Calculated properties

1. CH2CHCHCO* dissociation to CHCHCHCO* + H* at the (0001) surface of ruthenium: harmonic transition-state theory on r2SCAN+rVV10//rev-vdW-DF2 (remark: the same calculation in rev-vdW-DF2 missed its lab check on barriers) log10 of the rate constant of the forward reaction in s⁻¹ at 200 °C 10.2, log10 of the rate constant of the forward reaction in s⁻¹ at 300 °C 10.7, log10 of the rate constant of the forward reaction in s⁻¹ at 400 °C 11.0, log₁₀(k_−1/s⁻¹), reverse step, per site with θ = 1 for each reacting adsorbate, T = 300 °C 5.8, log10 of the reaction probability per gas-surface collision at 300 °C 0.0